DFT results

compound	case	theory	remark	result
TiN(100) surface with one Ti atom 0.2 Å below it replaced by Pd	-	rev-vdW-DF2	-	height of Pd above the clean surface's top atoms 0.42 Å; displacement of Pd from the lattice site 0.59 Å; distance from Pd to the nearest N 2.24 Å; Bader charge of Pd 0.38 e; largest displacement of a host atom 0.12 Å
palladium replacing one tantalum atom 0.9 Å below the nitrogen-terminated (10-11) face of ε-phase TaN	-	rev-vdW-DF2	a host atom moved far off its site	height of Pd above the clean surface's top atoms -1.15 Å; displacement of Pd from the lattice site 0.31 Å; distance from Pd to the nearest N 2.18 Å; distance from Pd to the nearest Ta 2.61 Å; Bader charge of Pd -0.30 e; largest displacement of a host atom 1.27 Å
substitutional Pd on the Si site 4.5 Å below the Mo/Si-terminated (110) surface of tetragonal MoSi2	-	rev-vdW-DF2	-	height of Pd above the clean surface's top atoms -4.53 Å; displacement of Pd from the lattice site 0.09 Å; distance from Pd to the nearest Si 2.51 Å; distance from Pd to the nearest Mo 2.71 Å; Bader charge of Pd -0.71 e; largest displacement of a host atom 0.16 Å
Si-terminated C49-TiSi2(021) with one Ti atom 4.5 Å below the surface replaced by Pd	axes a < c < b	rev-vdW-DF2	the real surface would probably be partly covered by its own adatoms	height of Pd above the clean surface's top atoms -3.86 Å; displacement of Pd from the lattice site 0.61 Å; distance from Pd to the nearest Si 2.44 Å; Bader charge of Pd -0.71 e; largest displacement of a host atom 0.35 Å